Compound & Space group & System & Method & Remark & Result \\
\hline
tetragonal Al2GaIn2P5 & I-4m2 & - & MACE-MPA-0 (machine-learned potential) & - & elastic constant C44 50.19 GPa; Poisson's ratio (Hill average) 0.298; Vickers hardness (empirical estimate) 5.841 GPa; longitudinal speed of sound in a polycrystal 6.059 km/s; transverse speed of sound in a polycrystal 3.248 km/s; elastic Debye temperature 379.6 K \\
tetragonal Ca2CoNi3P4 & P-4m2 & - & PET-OMat-S (machine-learned potential) & - & elastic constant C44 71.41 GPa; Poisson's ratio (Hill average) 0.292; longitudinal speed of sound in a polycrystal 6.227 km/s; transverse speed of sound in a polycrystal 3.374 km/s; elastic Debye temperature 460.1 K \\
trigonal F6LiNaZr & P312 & - & PET-OMat-S (machine-learned potential) & - & elastic constant C44 28.93 GPa; Poisson's ratio (Hill average) 0.281; longitudinal speed of sound in a polycrystal 4.973 km/s; transverse speed of sound in a polycrystal 2.747 km/s; elastic Debye temperature 387.5 K \\
LiZn2AlSe4 & I-4 & - & SevenNet-l3i5 (machine-learned potential) & - & elastic constant C44 25.58 GPa; Poisson's ratio (Hill average) 0.323; longitudinal speed of sound in a polycrystal 4.132 km/s; transverse speed of sound in a polycrystal 2.114 km/s; elastic Debye temperature 246.5 K \\
tetragonal Fe3Mn2Ni3Pd2 & P4/mmm & - & PET-OMat-S (machine-learned potential) & - & elastic constant C44 94.48 GPa; Poisson's ratio (Hill average) 0.324; longitudinal speed of sound in a polycrystal 5.408 km/s; transverse speed of sound in a polycrystal 2.761 km/s; elastic Debye temperature 394.8 K \\
trigonal Hf3N6VZr2 & P3m1 & - & PET-OMAD-S (machine-learned potential) & - & elastic constant C44 113.0 GPa; Poisson's ratio (Hill average) 0.268; longitudinal speed of sound in a polycrystal 6.351 km/s; transverse speed of sound in a polycrystal 3.574 km/s; elastic Debye temperature 532.6 K \\
hexagonal AuGaZr & P6_3/mmc & - & PET-OMat-S (machine-learned potential) & - & elastic constant C44 47.20 GPa; Poisson's ratio (Hill average) 0.320; longitudinal speed of sound in a polycrystal 4.069 km/s; transverse speed of sound in a polycrystal 2.094 km/s; elastic Debye temperature 264.8 K \\
Zn2AlPN4 & I-4 & - & MACE-MPA-0 (machine-learned potential) & - & elastic constant C44 134.9 GPa; Poisson's ratio (Hill average) 0.273; longitudinal speed of sound in a polycrystal 7.541 km/s; transverse speed of sound in a polycrystal 4.212 km/s; elastic Debye temperature 634.0 K \\
tetragonal Fe2GaU2 & P4/mbm & - & PET-OMat-S (machine-learned potential) & - & elastic constant C44 53.30 GPa; Poisson's ratio (Hill average) 0.357 \\
tetragonal Hf5Ir4Pd & P4/mmm & - & PET-MAD-S 1.6 (machine-learned potential) & - & elastic constant C44 55.91 GPa; Poisson's ratio (Hill average) 0.383; longitudinal speed of sound in a polycrystal 3.793 km/s; transverse speed of sound in a polycrystal 1.653 km/s; elastic Debye temperature 214.5 K \\
tetragonal CaIn2Sb & P4/mmm & - & PET-MAD-S 1.6 (machine-learned potential) & - & elastic constant C44 15.05 GPa; Poisson's ratio (Hill average) 0.309; longitudinal speed of sound in a polycrystal 3.215 km/s; transverse speed of sound in a polycrystal 1.689 km/s; elastic Debye temperature 187.3 K \\
Rb2TiWN4 & I-4 & - & HSE06 & doubtful: the cell is unstable against strain in DFT & elastic constant C44 3.13 GPa; Poisson's ratio (Hill average) 0.384 \\
trigonal Ba3Fe2GeO9 & P-3m1 & - & SevenNet-l3i5 (machine-learned potential) & - & elastic constant C44 37.01 GPa; Poisson's ratio (Hill average) 0.336; longitudinal speed of sound in a polycrystal 5.328 km/s; transverse speed of sound in a polycrystal 2.646 km/s; elastic Debye temperature 374.0 K \\
hexagonal Ge2Mg4PdRh & P-6m2 & - & PET-OMat-S (machine-learned potential) & - & elastic constant C44 44.43 GPa; Poisson's ratio (Hill average) 0.259; longitudinal speed of sound in a polycrystal 5.267 km/s; transverse speed of sound in a polycrystal 3.004 km/s; elastic Debye temperature 379.8 K \\
tetragonal Co2MnRh5 & I4/mmm & - & MACE-MPA-0 (machine-learned potential) & - & elastic constant C44 148.3 GPa; Poisson's ratio (Hill average) 0.273; longitudinal speed of sound in a polycrystal 5.867 km/s; transverse speed of sound in a polycrystal 3.279 km/s; elastic Debye temperature 456.9 K \\
rhombohedral CrO2 (chromium dioxide) & R3m & - & rev-vdW-DF2 & - & elastic constant C44 10.30 GPa; Poisson's ratio (Hill average) 0.269 \\
tetragonal Ga3Pt4Y2Zn & P-4m2 & - & SevenNet-0 (machine-learned potential) & - & elastic constant C44 16.81 GPa; Poisson's ratio (Hill average) 0.449 \\
tetragonal Hf2O5Pr2S2 & I4/mmm & - & MACE-MPA-0 (machine-learned potential) & - & elastic constant C44 38.50 GPa; Poisson's ratio (Hill average) 0.325; longitudinal speed of sound in a polycrystal 5.454 km/s; transverse speed of sound in a polycrystal 2.777 km/s; elastic Debye temperature 355.3 K \\
W2Co3NiSi6 & R3m & - & MACE-MPA-0 (machine-learned potential) & - & elastic constant C44 73.45 GPa; Poisson's ratio (Hill average) 0.348; longitudinal speed of sound in a polycrystal 5.838 km/s; transverse speed of sound in a polycrystal 2.820 km/s; elastic Debye temperature 394.7 K \\
tetragonal CoCuO4 & I4_1md & in the unit cell of IrCuO4 & r2SCAN & - & elastic constant C44 36.01 GPa; largest spin moment on one atom 0.859 μB \\
tetragonal In3KSb2Te2 & P-4m2 & - & PET-MAD-S 1.6 (machine-learned potential) & doubtful: the cell is unstable against strain in DFT & elastic constant C44 11.63 GPa; Poisson's ratio (Hill average) 0.316; longitudinal speed of sound in a polycrystal 3.143 km/s; transverse speed of sound in a polycrystal 1.630 km/s; elastic Debye temperature 159.5 K \\
tetragonal ScSe4 & P4/mcc & - & MACE-MPA-0 (machine-learned potential) & - & elastic constant C44 11.29 GPa; Poisson's ratio (Hill average) 0.284; longitudinal speed of sound in a polycrystal 3.333 km/s; transverse speed of sound in a polycrystal 1.831 km/s; elastic Debye temperature 204.8 K \\
BaYMn4P4 & P4/mmm & - & SevenNet-l3i5 (machine-learned potential) & - & elastic constant C44 49.55 GPa; Poisson's ratio (Hill average) 0.270; longitudinal speed of sound in a polycrystal 5.367 km/s; transverse speed of sound in a polycrystal 3.014 km/s; elastic Debye temperature 392.2 K \\
trigonal GaGeSbSe & P3m1 & - & BEEF-vdW & - & elastic constant C44 5.23 GPa \\